Calculated properties

According to DFT (r2SCAN), Y2Ag (P-62m, No. 189) has a N(E) within ~0.4 eV of E_F of 0.796 states/eV per atom.
According to DFT (LDA), neutral interstitial aluminum (Al_i) in YSc2AlC (P4/mmm, No. 123) (30-atom simulation cell) has a N(E) within ~0.4 eV of E_F of 0.462 states/eV per atom.
At the mBEEF level, a bismuth substitutional on sulfur (BiS) (site 2 of 3) in PdNb2S6 (C2/m, No. 12) (1 out of 18) shows a N(E) within ~0.4 eV of E_F of 0.254 states/eV per atom.
At the hybrid DFT (HSE06) level, a tin substitutional on aluminum (SnAl) in antiperovskite Sm3AlC (1 out of 8) shows a N(E) within ~0.4 eV of E_F of 0.502 states/eV per atom, a spin polarization P close to the Fermi level of 21.22 %, a total magnetic moment per cell of 122.6 Bohr magnetons and a maximum atom-resolved spin moment of 5.028 Bohr magnetons.
According to optB88-vdW, a selenium substitutional on oxygen (SeO) (next to 2 Ir) in pyrochlore iridate Y2Ir2O7 (1 out of 28) has a N(E) within ~0.4 eV of E_F of 0.462 states/eV per atom.
At the EV93 level, Ti6PtSn (Pm-3) shows a N(E) within ~0.4 eV of E_F of 1.188 states/eV per atom.
At the DFT (r2SCAN) level, a zinc substitutional on gallium (ZnGa) in Fe5Ga (C2/m, No. 12) (1 out of 4) shows a N(E) within ~0.4 eV of E_F of 0.538 states/eV per atom, a spin polarization P close to the Fermi level of -38.35 %, a total magnetic moment per cell of 52.32 Bohr magnetons and a maximum atom-resolved spin moment of 2.831 Bohr magnetons.
At the optB88-vdW level, Nb (Fd-3m, No. 227) shows a N(E) within ~0.4 eV of E_F of 1.080 states/eV per atom.
At the optB88-vdW level, Ba4SrInAl5 (P-6m2, No. 187) shows a N(E) within ~0.4 eV of E_F of 0.653 states/eV per atom.
At the DFT-PBEsol level, Rh substituting for Ir in L10 VIr (P4/mmm) (1 in 16) shows a N(E) within ~0.4 eV of E_F of 1.058 states/eV per atom.
According to GAM, Ga substituting for Ge in Mn2Ni3Ge (R-3m) (1 in 4) has a N(E) within ~0.4 eV of E_F of 0.650 states/eV per atom, a spin polarization P close to the Fermi level of -30.13 %, a total magnetic moment per cell of 36.49 Bohr magnetons and a maximum atom-resolved spin moment of 3.933 Bohr magnetons.
According to r2SCAN+D3(BJ)-ATM, a silicon substitutional on boron (SiB) in BaScB2O6 (R-3, No. 148) (1 out of 8) has a N(E) within ~0.4 eV of E_F of 0.396 states/eV per atom.